{"compound": "the reaction CH3F* → CH3* + F* on Al/Ru-terminated RuAl(110)", "method": "rev-vdW-DF2", "remark": "the saddle is mainly another motion than the bond's breaking; further bonds break past the saddle", "C-F distance in the transition state (breaking bond) [Å]": 1.40, "magnitude of the transition state's imaginary frequency (rigid slab) [cm-1]": 939, "net Bader charge on the adsorbate in the transition state [e]": -0.22, "zero-point correction to the forward barrier [eV]": -0.16}
{"compound": "the reaction CF2C(O)O* → CFC(O)O* + F* on Ir(100)", "method": "rev-vdW-DF2", "C-F distance in the transition state (breaking bond) [Å]": 1.77, "magnitude of the transition state's imaginary frequency (rigid slab) [cm-1]": 266, "net Bader charge on the adsorbate in the transition state [e]": -0.85, "zero-point correction to the forward barrier [eV]": -0.04}
{"compound": "decomposition of surface-bound CF2O to surface-bound CFO and fluorine adatom on Rh(100)", "method": "rev-vdW-DF2", "C-F distance in the transition state (breaking bond) [Å]": 1.79, "magnitude of the transition state's imaginary frequency (rigid slab) [cm-1]": 263, "net Bader charge on the adsorbate in the transition state [e]": -0.86, "zero-point correction to the forward barrier [eV]": -0.03}